Calculated properties

hydroxylated α-cristobalite SiO2(101) (single silanols, 4.9 OH/nm²), reaction O-SiMeCl2* + NH3 → O-SiMeCl(NH2)* + HCl (co-reactant's ligand exchange; following O-H* + SiMeCl3 → O-SiMeCl2* + HCl; the grafted Si is bonded to one O of the surface), 1.63 nm² cell by HSE06-D3(BJ)//r²SCAN+rVV10 with a ωB97M-V cluster correction (remark: r2SCAN+rVV10 missed its lab check on barriers) → activation barrier (largest energy increase from a minimum to a saddle) 0.77 eV, E_TS relative to the separated reactants 0.12 eV, backward barrier from an intermediate 0.44 eV, largest energy rise from any state to any later state along the reaction coordinate, including product desorption 0.84 eV